First-principles data

V impurity at the Σ9 (114)[1-10] symmetric tilt grain boundary in body-centered cubic Mo, one solute atom per 0.84 nm² by r2SCAN (remark: only its sign was checked against measurements) => Rice-Wang change in work of separation per solute atom, solute at its most stable site on either fracture surface (negative if embrittling) 0.12 eV, ΔW_sep (solute at its lowest-energy fracture-surface site) 0.02 J/m^2
ZrB2 [P6/mmm, hexagonal], Ca in solid solution, rich limits set by the pure elements or spontaneous vacancies, ignoring other compounds by r2SCAN (remark: this method missed its lab check; may not be converged with the cell's size; this route is in doubt) => equilibrium E_a for Zr-vacancy-assisted diffusion from the ground-state site, Zr-rich 11.22 eV, activation energy for Zr-vacancy-mediated diffusion at equilibrium under B-rich conditions, referenced to the most stable site 8.02 eV